First-principles data

formula; symmetry; theory; result
rhombohedral LaOF; R-3m; r²SCAN; "La 5d orbital occupancy per atom 1.1; centroid of the occupied La 5d PDOS (E_VBM = 0) -2.25 eV; La 4f orbital occupancy per atom 0.2; centroid of the occupied La 4f PDOS (E_VBM = 0) -1.32 eV; O 2p orbital occupancy per atom 4.7; centroid of the occupied O 2p PDOS (E_VBM = 0) -1.06 eV"
Ag2GaMg4; R-3m; r²SCAN; "Ag 4d orbital occupancy per atom 9.9; silver 4d band centre (filled states only, Fermi level at zero) -5.57 eV; Ga 4s orbital occupancy per atom 1.7; gallium 4s band centre (filled states only, Fermi level at zero) -6.37 eV; Ga 4p orbital occupancy per atom 3.6; gallium 4p band centre (filled states only, Fermi level at zero) -2.83 eV"
Ag3Ba3Ga8; Immm; r²SCAN; "Ga 4p orbital occupancy per atom 2.4; gallium 4p band centre (filled states only, Fermi level at zero) -2.63 eV"
barium closo-dodecaborate; P31c; r²SCAN; "Ba 5p orbital occupancy per atom 6.0; centroid of the occupied Ba 5p PDOS (E_VBM = 0) -10.90 eV; B 2p orbital occupancy per atom 2.4; centroid of the occupied B 2p PDOS (E_VBM = 0) -2.25 eV; H 1s orbital occupancy per atom 1.0; centroid of the occupied H 1s PDOS (E_VBM = 0) -2.38 eV"
LaPd4Sb; Cmmm; r²SCAN; "La 5d orbital occupancy per atom 1.9; lanthanum 5d band centre (filled states only, Fermi level at zero) -2.92 eV; La 4f orbital occupancy per atom 0.2; lanthanum 4f band centre (filled states only, Fermi level at zero) -2.38 eV; Pd 4d orbital occupancy per atom 9.3; palladium 4d band centre (filled states only, Fermi level at zero) -3.10 eV"
rutile tantalum(IV) oxide; -; r²SCAN; "Ta 5d orbital occupancy per atom 2.7; tantalum 5d band centre (filled states only, Fermi level at zero) -5.57 eV; O 2p orbital occupancy per atom 4.9; oxygen 2p band centre (filled states only, Fermi level at zero) -6.33 eV"
C5H6Cl2HgI2N2; P-1; r²SCAN+rVV10; "H 1s orbital occupancy per atom 0.6; centroid of the occupied H 1s PDOS (E_VBM = 0) -5.53 eV; I 5p orbital occupancy per atom 5.6; centroid of the occupied I 5p PDOS (E_VBM = 0) -0.78 eV; Cl 3p orbital occupancy per atom 5.0; centroid of the occupied Cl 3p PDOS (E_VBM = 0) -4.17 eV"
BC9F5KN3; P21/c; r²SCAN; "N 2p orbital occupancy per atom 3.6; centroid of the occupied N 2p PDOS (E_VBM = 0) -2.91 eV; F 2p orbital occupancy per atom 5.3; centroid of the occupied F 2p PDOS (E_VBM = 0) -5.87 eV"